Crystal & Symmetry & System & Method & Lowest zone-center optical phonon frequency (negative if imaginary) [1/cm] \\
\hline
LaRhGa3 & I4mm & - & r2SCAN meta-GGA & 69.07 \\
trigonal TiZr$_2$S$_3$Se$_3$ & No. 156 & on the lattice of HfZr2S3Se3 & r2SCAN+D3(BJ) & 20.42 \\
tetragonal AgCu & No. 123 & - & HISS+SOC & 133.9 \\
Ca3As2P & P-62m & +1.5% uniaxial strain along [0001], other dimensions held & HSE06 hybrid DFT & 89.24 \\